Calculated properties

compound  theory  remark  result
gallium-doped silicon with a dopant concentration of 10^20.3 cm⁻³, grown at 900 °C under a hydrogen partial pressure of 10^−2 bar and subsequently annealed at 675 °C  HSE (25% exact exchange in Si, 33% in Ge) defect energies in mass action  -  log10 of the holes per cm³ 20.30; supersaturation 0.397 eV
WSe2 with a WS2 content of 20% and tantalum doping of 10^20.61 cm⁻³, for a growth temperature of 900 °C and an anion share of 0.8  VASP (PBEsol with hybrid band edges)  -  log10 of the holes per cm³ 20.61; acceptor level 0.167 eV; supersaturation 0.0842 eV
4H-SiC, doped with 10^18.8 cm⁻³ Al, grown at 1800 °C with anion share 1  HSE06 defect energies in mass action  -  log10 of the holes per cm³ 17.65; log10 of the compensating charge per cm³ 13.79; supersaturation -0.770 eV
4H-SiC crystal grown in hydrogen (10^−1 bar, 1950 °C, anion share 0.5) with Al incorporated at 10^19.6 cm⁻³  HSE06 defect energies in mass action  hydrogen from H2 or its compound with the anion, whichever gives it the lower chemical potential  log10 of the holes per cm³ 18.42; supersaturation -0.265 eV
WS2:Ta ([Ta] = 10^20.46 cm⁻³, growth temperature 900 °C, anion share 0.45)  VASP (PBEsol with hybrid band edges)  -  log10 of the holes per cm³ 19.65; log10 of the solubility per cm³ 20.51; supersaturation -0.116 eV
ZnTe doped to 10^19.42 atoms/cm³ with sodium and to 10^20.7 atoms/cm³ with sulfur (grown at 770 °C, anion share 0.96)  VASP (PBEsol with hybrid band edges)  -  log10 of the holes per cm³ 18.30; acceptor level 0.0447 eV; log10 of the compensating charge per cm³ 18.98; supersaturation 0.114 eV
Ga-doped 4H-SiC (N_Ga = 10^16.1 cm⁻³, T_growth = 1600 °C, anion share = 1)  VASP (PBEsol)  -  log10 of the holes per cm³ 16.02; acceptor level 0.160 eV; log10 of the solubility per cm³ 19.01; supersaturation -1.18 eV
10^19.8 cm⁻³ Ga-doped germanium grown at a temperature of 840 °C  VASP (PBEsol with hybrid band edges)  -  log10 of the holes per cm³ 19.80; log10 of the compensating charge per cm³ 12.27; log10 of the solubility per cm³ 20.62; supersaturation -0.518 eV
synthetic diamond (C) grown at 1700 °C and containing boron impurities at 10^19.7 per cm³  VASP (PBEsol with hybrid band edges)  -  log10 of the holes per cm³ 17.65; acceptor level 0.382 eV; supersaturation -0.0437 eV
zinc-doped CuInSe2 with a dopant concentration of 10^18.5 cm⁻³, grown at 550 °C with anion and copper shares of 1 and 1 respectively  VASP (PBEsol)  -  log10 of the holes per cm³ 20.83; acceptor level 0.0386 eV; supersaturation -0.498 eV
SnSe doped to 10^19.5 atoms/cm³ with sodium and to 10^19.4 atoms/cm³ with lead (grown at 350 °C, anion share 1)  VASP (PBEsol with hybrid band edges)  -  log10 of the holes per cm³ 19.50; acceptor level 0.00163 eV; log10 of the compensating charge per cm³ 14.12; log10 of the solubility per cm³ 19.62; supersaturation -0.0326 eV
carbon-doped GaAs grown at 800 °C and anion share 0 with a dopant concentration of 10^17 cm⁻³  VASP (PBEsol)  -  log10 of the holes per cm³ 17.44; log10 of the compensating charge per cm³ 12.52; log10 of the solubility per cm³ 15.01; supersaturation 0.425 eV
BAs:Be ([Be] = 10^18.1 cm⁻³, growth temperature 900 °C, anion share 1)  Ours   (r2SCAN)  -  log10 of the holes per cm³ 17.95; acceptor level 0.0464 eV; supersaturation -0.603 eV
CuI:Li ([Li] = 10^15.1 cm⁻³, growth temperature 200 °C, anion share 1)  HSE (33% exact exchange) defect energies in mass action  -  log10 of the holes per cm³ 20.66; supersaturation -0.487 eV
WSe2, doped with 10^17.1 cm⁻³ As, grown at 1100 °C with anion share 0.3 and 10^−3.5 bar of hydrogen, annealed at 425 °C  VASP (PBEsol with hybrid band edges)  -  log10 of the holes per cm³ 16.44; acceptor level 0.189 eV; supersaturation -0.870 eV
WSe2:Nb ([Nb] = 10^20.6 cm⁻³, growth temperature 1100 °C, anion share 0.75)  VASP (PBEsol)  -  log10 of the holes per cm³ 20.60; acceptor level 0.0789 eV; log10 of the solubility per cm³ 21.22; supersaturation -0.436 eV
ZnTe:P ([P] = 10^19.8 cm⁻³, growth temperature 1000 °C, anion share 0.18)  HSE (33% exact exchange) defect energies in mass action  -  log10 of the holes per cm³ 19.71; log10 of the compensating charge per cm³ 18.88; log10 of the solubility per cm³ 19.76; supersaturation 0.0159 eV
BP:Be ([Be] = 10^17 cm⁻³, growth temperature 1100 °C, anion share 1)  VASP (PBEsol with hybrid band edges)  -  log10 of the holes per cm³ 16.92
GaAs:Be ([Be] = 10^19.5 cm⁻³, growth temperature 550 °C, anion share 0.7)  Ours   (r2SCAN)  -  log10 of the holes per cm³ 19.50; log10 of the compensating charge per cm³ 12.78; supersaturation -0.282 eV
MoSe2:Nb ([Nb] = 10^19.3 cm⁻³, growth temperature 1100 °C, anion share 0.75)  VASP (PBEsol)  -  log10 of the holes per cm³ 18.85; acceptor level 0.0840 eV; log10 of the solubility per cm³ 21.17; supersaturation -1.04 eV
CuI with 20% CuBr, doped with 10^16.5 cm⁻³ Li, grown at 200 °C with anion share 0.81  VASP (PBEsol with hybrid band edges)  -  log10 of the holes per cm³ 18.44; acceptor level 0.167 eV; log10 of the compensating charge per cm³ 16.83
zinc-doped GaAs with a dopant concentration of 10^19.18 cm⁻³, annealed at 450 °C after growth at 550 °C, an anion share of 0.5 and a hydrogen partial pressure of 10^−1 bar  VASP (PBEsol)  -  log10 of the holes per cm³ 19.18; supersaturation -0.447 eV
aluminum-doped silicon with a dopant concentration of 10^19.9 cm⁻³, grown at 960 °C under a hydrogen partial pressure of 10^−3.5 bar and subsequently annealed at 400 °C  Ours   (r2SCAN)  -  log10 of the holes per cm³ 19.90; log10 of the solubility per cm³ 19.46; supersaturation 0.168 eV
GaSe:Be ([Be] = 10^17.5 cm⁻³, growth temperature 700 °C, anion share 1)  VASP (PBEsol with hybrid band edges)  -  log10 of the holes per cm³ 13.65; log10 of the solubility per cm³ 17.03; supersaturation 0.163 eV